DFT results

Si2Te in Cmcm, orthorhombic
functional: r²SCAN+rVV10
ρλ along the worst axis: 361 ×10⁻¹⁶ Ω m²

AlTi4S8 in R-3m, rhombohedral
functional: DFT (r2SCAN)
occupation n_3p per Al atom: 1.6
occupation n_3d per Ti atom: 2.7
normalized first moment of the occupied Ti 3d projected density of states about EF: -3.25 eV
occupation n_3p per S atom: 4.6
normalized first moment of the occupied S 3p projected density of states about EF: -3.87 eV

Sr2PuRuO6 in P2_1/c, monoclinic
functional: r²SCAN+U
volume: 13.9 A^3/atom

CaZrZn in I4/mmm, tetragonal
functional: DFT (r2SCAN)
volume: 25.0 A^3/atom

LiBa2GaSe4 in P2_1/m, monoclinic
functional: r²SCAN+rVV10
average Bader volume per Li atom: 3.8 Å3
average Bader volume per Ba atom: 27.6 Å3
average Bader volume per Ga atom: 13.9 Å3
average Bader volume per Se atom: 37.7 Å3

Ca4InBi in P4/mmm, tetragonal
functional: DFT (r2SCAN)
shortest Ca–In bond length: 3.24 angstrom
shortest Ca–Bi bond length: 3.35 angstrom

In12Sn3Sb in P4/mmm, tetragonal
functional: DFT (r2SCAN)
interband imaginary permittivity ε″ at 0.5 eV: 152
interband imaginary permittivity ε″ at 0.75 eV: 81
interband imaginary permittivity ε″ at 1 eV: 59
interband imaginary permittivity ε″ at 1.25 eV: 44
interband imaginary permittivity ε″ at 1.5 eV: 34
interband imaginary permittivity ε″ at 2 eV: 23

Sr3CaAu6Sn4 in R-3m
functional: DFT (r2SCAN)
shear elastic modulus: 19.7 GPa
modulus of elasticity in tension: 53.1 GPa
Poisson's ratio ν: 0.35
ρ: 9.43 g cm⁻³
inverse volume compressibility: 56.3 GPa
universal anisotropy: 0.55

Rb2Ti3O7 in P2_1/m, monoclinic
functional: DFT (r2SCAN)
distance to the convex hull: 16 meV/atom
E_coh: 5.97 eV per atom
ρ: 4.20 g cm⁻³

ordered Ba0.75Sr0.25Pd2 in R3m, rhombohedral
functional: DFT (r2SCAN)
Ba 5d PDOS at EF (states/eV/Ba atom): 0.31
Sr 4d PDOS at EF (states/eV/Sr atom): 0.16
Pd 4d PDOS at EF (states/eV/Pd atom): 0.11

Tl3CeBi3S8 in R-3m, rhombohedral
functional: hybrid DFT (HSE06)
calculated VBM–CBM gap: 1.13 eV

Na3Bi2Cl9 in P321, trigonal
functional: r²SCAN+rVV10 shifted to the HSE06 gap
n⊥c (λ = 589 nm): 1.89
refractive index n in the crystallographic c direction at λ = 589 nm: 1.93

Fr2CrAs2 in Ibam, orthorhombic
functional: r²SCAN+rVV10
formation energy from the elements: -0.44 eV per atom

BaCa2Y in P4/mmm
functional: DFT (r2SCAN)
magnetic moment per atom: 0.00 μB/atom

TaNb3Ga2C2 in P3m1
functional: DFT (r2SCAN)
unscreened Drude plasma energy: 4.63 eV
lowest of the three principal unscreened plasma energies: 2.82 eV
lowest bulk plasmon energy: 20.11 eV
solar absorptance at zero transmittance: 47 %
light transmittance τv of a 10 nm layer: 24 %
hyperbolic spectral bandwidth Δ(ħω): 0.00 eV

Zr6PdBi2 in P-62m, hexagonal
functional: DFT (r2SCAN)
remark: metallic, and in good metals electrons carry most of the heat
bulk-to-shear modulus ratio: 1.94
longitudinal wave velocity: 4.70 km/s
vt: 2.59 km/s
Debye sound velocity vD: 2.89 km/s
ΘD: 304 K
κL,min: 0.69 W m-1 K-1

BiMgIrO6 in P-31c
functional: DFT (r2SCAN)
electron DOS mass mde: 5.5 m0
300 K effective density of conduction-band states NC: 3.3e+20 per cm³
energy separation to the next conduction band of the same spin: 0.10 eV
mh*: 5.2 m0
hole DOS effective mass: 9.2 m0
valence band effective density of states Nv at 300 K: 7e+20 per cm³

ScMn5Ga7 in Imm2
functional: DFT (r2SCAN)
average Bader volume per Sc atom: 12.2 Å3
average Bader volume per Mn atom: 13.3 Å3
average Bader volume per Ga atom: 17.2 Å3

YAg2Zn3 in P6/mmm, hexagonal
functional: DFT (r2SCAN)
g(EF): 0.44 per eV per atom

La2Zn4Ga3Al in P-4m2, tetragonal
functional: DFT (r2SCAN)
real part of the relative permittivity at 633 nm: 2.3
imaginary part of the relative permittivity at 633 nm: 25

Ag3Zn3In in P6_3/m, hexagonal
functional: DFT (r2SCAN)
occupation n_4d per Ag atom: 9.8
normalized first moment of the occupied Ag 4d projected density of states about EF: -5.38 eV
occupation n_3d per Zn atom: 10
normalized first moment of the occupied Zn 3d projected density of states about EF: -7.79 eV
occupation n_5s per In atom: 1.5
normalized first moment of the occupied In 5s projected density of states about EF: -6.18 eV

La4AgGeO in Cmcm, orthorhombic
functional: DFT (r2SCAN)
ρλ along the worst axis: 46.0 ×10⁻¹⁶ Ω m²

V3CrRh6 in P21/m
functional: DFT (r2SCAN)
V 3d PDOS at EF (states/eV/V atom): 0.85
Cr 3d PDOS at EF (states/eV/Cr atom): 0.58
Rh 4d PDOS at EF (states/eV/Rh atom): 0.42

Fe2AlGe in Fm-3m, cubic
functional: DFT (r2SCAN)
remark: With all its spins parallel, the crystal lies 15 meV per spin above this order in r2SCAN, which is far less than in the model. So its spins don't follow the model, and none of these values can be relied on
average iron spin moment with its induced spin polarisation included: 0.99 Bohr magnetons